crystal & system & theory & remark & stable charge state across the 4H-SiC band gap [e] \\
\hline
a Si dangling bond (backed by three C) with added H near the interface of SiO2 on the polar faces of 4H-SiC & 0.8 Å into the 4H-SiC from interface 1, the Si face, (0001), of 4H-SiC against SiO2 & HISS & one site in one model; shallow levels aren't counted; a lower structure may be missing & 0.00 \\